According to HSE06-D3(BJ)//r²SCAN+rVV10 with a ωB97M-V cluster correction, the etch step (*Si)(*SiH)2SiH + H2O(g) → (*Si)(*SiH)2Si(OH) + H2(g) (H2O replacing H) on H/Si(110) at a coverage of one H on every top-layer Si atom (simulation cell of 1.25 nm²) (remark: not checked against measurements) has an adsorption energy E_ads before reaction (negative = exothermic) of -0.12 eV, a reaction energy from separated reactants to separated products of -0.55 eV, a reaction energy from separated reactants to adsorbed products of -0.60 eV and an E_des of the gaseous product of 0.05 eV.